First-principles data

| compound | symmetry | system | method | result |
|---|---|---|---|---|
| HfCo2Al5 | I4/mmm, tetragonal | Co-site Au (Au_{Co}), site fraction 1/8 | r2SCAN meta-GGA | density of electronic states g(E) within roughly 0.4 eV on either side of the Fermi level 0.377 states/eV per atom |
| Rh6NiAl5 | Cmmm, orthorhombic | Al-site In (In_{Al}) (site 1 of 3), site fraction 1/15 | GGA-PBEsol | density of electronic states g(E) within roughly 0.4 eV on either side of the Fermi level 0.538 states/eV per atom; degree of spin polarisation around EF -24.57 %; total spin moment per cell 2.546 μB; maximum site-projected spin moment 0.521 μB |
| HfTaS2Se2 | P3m1 | neutral S-on-Se antisite (next to 3 Hf), 24-atom cell | optB88-vdW | density of electronic states g(E) within roughly 0.4 eV on either side of the Fermi level 0.353 states/eV per atom |
| Pd3Te2 | Cmcm, orthorhombic | Pd-site Cd (Cd_{Pd}) (9-fold site), x_Cd = 8.33% | GGA-PBEsol | density of electronic states g(E) within roughly 0.4 eV on either side of the Fermi level 0.475 states/eV per atom |
| ordered Hf0.5Zr0.5Al2 | F-43m, cubic | - | MS-B86bl | density of electronic states g(E) within roughly 0.4 eV on either side of the Fermi level 0.359 states/eV per atom |
| PtTe | R-3m | - | HISS | density of electronic states g(E) within roughly 0.4 eV on either side of the Fermi level 0.361 states/eV per atom |
| palladium dibromide | P42/mnm, tetragonal | Br-site Se (Se_{Br}), x_Se = 12.5% | r2SCAN+rVV10 | density of electronic states g(E) within roughly 0.4 eV on either side of the Fermi level 0.475 states/eV per atom |
| Ta3W2Mo | P3m1, trigonal | Mo-site Nb (Nb_{Mo}), site fraction 1/6 | r2SCAN meta-GGA | density of electronic states g(E) within roughly 0.4 eV on either side of the Fermi level 0.755 states/eV per atom |
| Hf4S4SeTe3 | P3m1, trigonal | S-site P (P_{S}) (site 2 of 4), site fraction 1/12 | r2SCAN+D3(BJ) | density of electronic states g(E) within roughly 0.4 eV on either side of the Fermi level 0.220 states/eV per atom |
| ordered BaMg1.5Zn0.5 | R-3m, rhombohedral | Mg-site Cu (Cu_{Mg}), site fraction 1/12 | GGA-PBEsol | density of electronic states g(E) within roughly 0.4 eV on either side of the Fermi level 0.888 states/eV per atom |
| HfZrCN | P3m1 | neutral C vacancy (site 2 of 3), 36-atom cell | GGA-PBEsol | density of electronic states g(E) within roughly 0.4 eV on either side of the Fermi level 0.252 states/eV per atom |
| Ta2W3TiC6 | P4mm, tetragonal | - | r2SCAN+SOC | density of electronic states g(E) within roughly 0.4 eV on either side of the Fermi level 0.386 states/eV per atom |
| CaScTiPt2 | I-4m2 | Ta substituting for Sc, 1 in 5 | AM05 | density of electronic states g(E) within roughly 0.4 eV on either side of the Fermi level 0.738 states/eV per atom |
| La4PAsSb2 | P2/m, monoclinic | Sb-site S (S_{Sb}) (site 2 of 2), site fraction 1/8 | r2SCAN+D3(BJ)+SOC | density of electronic states g(E) within roughly 0.4 eV on either side of the Fermi level 0.150 states/eV per atom |
| LaRuGe | P4/nmm | - | rev-vdW-DF2 | density of electronic states g(E) within roughly 0.4 eV on either side of the Fermi level 0.699 states/eV per atom |
| MnFe5Ni | R3m, rhombohedral | - | MS0 | density of electronic states g(E) within roughly 0.4 eV on either side of the Fermi level 0.888 states/eV per atom; degree of spin polarisation around EF -55.57 %; maximum site-projected spin moment 3.264 μB |